First-principles data

A full inhibitor layer of benzenethiol (bound by PhSH → C6H5S* + ½ H2) on bare W(110) (1.48 nm² cell, 2.0 molecules per nm²) was studied in r2SCAN+rVV10, where its widest opening diameter with the most weakly bound molecule removed equals 6.8 Å, its fraction of surface area covered by the molecules' vdW spheres equals 0.82, its largest opening diameter equals 1.6 Å and its mean z_top of the molecules above the surface equals 2.9 Å.
Within r2SCAN+rVV10, a full inhibitor layer of aniline (bound by aniline + OH* → C6H6N* + H2O) on OH-covered m-HfO2(-111) (terminal hydroxyls: 2.3 nm⁻², bridging hydroxyls: 2.3 nm⁻²) (A = 1.31 nm², θ = 4.6 molecules nm⁻²) (remark: the full layer is unfavourable at 200 °C and 100 Pa) is found to have a widest opening diameter with the most weakly bound molecule removed of 1.9 Å, a fraction of surface area covered by the molecules' vdW spheres of 0.99, a largest opening diameter of 0.2 Å and a mean z_top of the molecules above the surface of 4.6 Å.